Computed values

Compound; Space group; Functional; Result
Li3ScBr4Cl2; C2; HSE06; computed direct band gap 4.59 eV
SrRh2Sb2; P3_221; PBEsol; net magnetization 0.00 μ_B/atom